C2H5SbO2 in P1, at p = 4 GPa by HSE06+BSE -> binding energy of the lowest Q = 0 exciton 1.495 eV, lowest bright exciton energy 3.731 eV, refractive index at 589 nm including excitonic effects 2.117
zirconium molybdate in C2/m, -1.6% [001] uniaxial strain by HSE06+BSE -> binding energy of the lowest Q = 0 exciton 0.881 eV, lowest bright exciton energy 3.656 eV, refractive index at 589 nm including excitonic effects 2.267
potassium hexafluorophosphate in R-3, applied [0001]–[11-20] shear of +1.8% by G0W0+BSE -> binding energy of the lowest Q = 0 exciton 3.054 eV, lowest bright exciton energy 10.76 eV, refractive index at 589 nm including excitonic effects 1.379
C8H18As2O4 in C2/m, at p = 4 GPa by HSE06+BSE -> binding energy of the lowest Q = 0 exciton 2.837 eV, lowest bright exciton energy 4.297 eV